Computed values

PBEsol predicts that Sc2RuGeSi (space group C2/m) (remark: without LO-TO splitting) has a top zone-centre optical mode of 430 cm⁻¹.

SevenNet-l3i5 (machine-learned potential) predicts that BaInAlTe4 (space group P4/nbm, #125) (remark: without LO-TO splitting) has a top zone-centre optical mode of 291 cm⁻¹.

PBEsol predicts that Co2NiCu2 (space group I4mm, #107) (remark: without LO-TO splitting) has a top zone-centre optical mode of 291 cm⁻¹.

PBEsol gives Rh3Cu7 (space group C2/m, #12) (remark: without LO-TO splitting) a top zone-centre optical mode of 262 cm⁻¹.

PET-MAD-S 1.6 (machine-learned potential) gives RuCu2Al6 (space group P-3m1, #164) (remark: without LO-TO splitting) a top zone-centre optical mode of 315 cm⁻¹.

PET-OMat-S (machine-learned potential) predicts that Y4CS3 (space group I4/mmm) (remark: without LO-TO splitting) has a top zone-centre optical mode of 435 cm⁻¹.

PBEsol gives MgHgS2 (space group Pmc21, #26) (remark: without LO-TO splitting) a top zone-centre optical mode of 348 cm⁻¹.

PBEsol gives SrCa2Zn2 (space group Cmmm, #65) (remark: without LO-TO splitting) a top zone-centre optical mode of 175 cm⁻¹.